Calculated properties

PbSnZnSe3 (space group Imm2) was studied in SevenNet-0 (machine-learned potential), where its frequency of the lowest Γ-point optical mode (negative values denote imaginary frequencies) equals -91.72 1/cm.
Ga₂PAs (space group Cm) ((010) biaxial strain, ε = +1%) was studied in r²SCAN, where its frequency of the lowest Γ-point optical mode (negative values denote imaginary frequencies) equals 70.95 1/cm, its mean electronic dielectric constant ε∞ equals 10.52 and its orientationally averaged refractive index in the long-wavelength limit equals 3.243.